Computed values

MACE-MPA-0 (machine-learned potential) predicts that orthorhombic CeNi4Pb in Cmmm, no. 65 has an E_form of -0.18 eV per atom. PBE+U gives monoclinic HgCr2Al2O7 in C2/c, no. 15 an E_form of -2.28 eV per atom. DFT-r2SCAN predicts that tetragonal Cs2CdSnBr2Cl4 in I4/mmm, no. 139 has an E_form of -1.64 eV per atom. r²SCAN+rVV10 predicts that rhombohedral La2PtGeO6 in R-3, no. 148 (remark: doubtful: it includes the strain energy of another functional's geometry) has an E_form of -2.43 eV per atom. SevenNet-l3i5 (machine-learned potential) predicts that monoclinic Mg4ZrHfO8 in C2/m, no. 12 has an E_form of -2.97 eV per atom. DFT-PBEsol gives Zr2GeSiO8 in I-4 an E_form of -2.94 eV per atom. r²SCAN+rVV10 predicts that rhombohedral MnFeC2O6 in R-3, no. 148 (remark: doubtful: it includes the strain energy of another functional's geometry) has an E_form of -1.62 eV per atom. r²SCAN+D3(BJ)-ATM gives tetragonal Ag2ZnSnS4 in I-42m, no. 121 an E_form of -0.53 eV per atom.